substitutional S on the Ru site of the Σ9(221)[1-10] symmetric tilt grain boundary in CsCl-type RuAl, GB solute coverage = 3.75 atoms nm⁻² | r²SCAN (remark: the solute changed the boundary's structure) | shortest S-Ru distance 2.36 Å | shortest S-Al distance 2.39 Å | Bader charge of the S solute -1.13 e | expansion normal to the boundary, relative to the clean one 0.19 Å